Simulation summary

Within HSE06+D3, F (space group I4/m) is found to have a calculated density of 1.794 g/cm³ and an avg. NN distance r_NN of 1.390 Å. In experiments on F2 (solid), the density is 1.9 g/cm³.
trigonal F6 Hg1 Zr1 (space group No. 163) was studied in r²SCAN, where its calculated density equals 5.210 g/cm³, its avg. NN distance r_NN equals 2.055 Å, its lattice constant a equals 5.320 Å, its lattice constant c equals 10.55 Å and its mean bond length between the Hg site and its 6 nearest neighbours equals 2.304 Å.
monoclinic Co3 Fe3 Hf4 Mn2 (space group No. 12) was studied in GGA-PBEsol, where its calculated density equals 12.12 g/cm³, its avg. NN distance r_NN equals 2.524 Å, its lattice constant a equals 8.463 Å, its length of lattice vector b equals 4.874 Å, its lattice constant c equals 8.272 Å and its β angle of the conventional unit cell equals 110.2 deg.
Within HSE, SrSO (space group Imm2) is found to have a calculated density of 3.543 g/cm³, an avg. NN distance r_NN of 1.930 Å, a lattice constant a of 4.489 Å, a length of lattice vector b of 6.009 Å, a lattice constant c of 4.715 Å and a mean bond length between the Sr site and its 2 nearest neighbours of 2.453 Å.
Within r²SCAN, tetragonal Hf2 Nb5 (space group No. 139) is found to have a calculated density of 10.17 g/cm³, an avg. NN distance r_NN of 2.869 Å, a lattice constant a of 3.328 Å, a lattice constant c of 24.22 Å and a mean bond length between the Hf site and its 8 nearest neighbours of 3.056 Å.
Within GGA-PBEsol, Cs2CuH4 (space group I4/mmm) is found to have a calculated density of 3.487 g/cm³, an avg. NN distance r_NN of 2.012 Å, a lattice constant a of 6.266 Å, a lattice constant c of 8.088 Å and a mean bond length between the Cu site and its 4 nearest neighbours of 1.592 Å.
trigonal Ag2 As2 Ba1 Mg1 O8 (space group No. 147) was studied in HSE, where its calculated density equals 5.663 g/cm³, its avg. NN distance r_NN equals 1.901 Å, its lattice constant a equals 5.483 Å, its lattice constant c equals 7.380 Å and its mean bond length between the As site and its 4 nearest neighbours equals 1.696 Å.
tetragonal Co1 Ni2 Pt1 Ru2 (space group No. 99) was studied in GGA-PBEsol, where its calculated density equals 13.06 g/cm³, its avg. NN distance r_NN equals 2.536 Å, its lattice constant a equals 2.605 Å, its lattice constant c equals 10.75 Å and its mean bond length between the Ru site and its 12 nearest neighbours equals 2.564 Å.